{"compound": "LaB2C2", "space_group": "P4/mbm, No. 127", "system": "P_C, x_P = 25%", "method": "DFT (PBE)", "DOS within ~0.4 eV of E_F [states/eV per atom]": 0.225}